SevenNet-l3i5 (machine-learned potential) run on ordered Al2Se1.5Te1.5 (P2/m, No. 10) (remark: doubtful: it includes the strain energy of another functional's geometry) finished: enthalpy of formation = -0.57 eV per atom
DFT-PBEsol run on ordered Nb0.5Ta0.5Mo (P4/mmm, No. 123) finished: enthalpy of formation = -0.16 eV per atom
DFT-PBE run on ordered Hf0.75Ti0.25N (R-3m, No. 166) finished: enthalpy of formation = -1.71 eV per atom
optB88-vdW run on wurtzite zinc sulphide, initialized in the wurtzite phase finished: enthalpy of formation = -0.95 eV per atom [experimental value: ZnS (phase not stated): formation enthalpy = -1.065 eV/atom (298 K)]
DFT-PBEsol run on GaAlN2 (R3m) (remark: doubtful: it includes the strain energy of another functional's geometry) finished: enthalpy of formation = -0.95 eV per atom
DFT-PBE run on Al3CoPr5Nd3 (P63mc, No. 186) finished: enthalpy of formation = -0.20 eV per atom
PET-OMAD-S (machine-learned potential) run on CuAl2CGe (P3m1) finished: enthalpy of formation = 0.26 eV per atom
DFT-PBE run on Cu2GaBS4 (I-4) finished: enthalpy of formation = -0.45 eV per atom
DFT-PBE run on YFeTe3 (Pm-3m) finished: enthalpy of formation = -0.13 eV per atom
DFT (LDA) run on lanthanum yttrium oxide (LaYO3) (R-3c, No. 167) finished: enthalpy of formation = -3.81 eV per atom
PBE+D3(BJ) run on KAlTe2 (Amm2) finished: enthalpy of formation = -0.47 eV per atom
PET-OMAD-S (machine-learned potential) run on PbPSe3, 2D sheet finished: enthalpy of formation = -0.27 eV per atom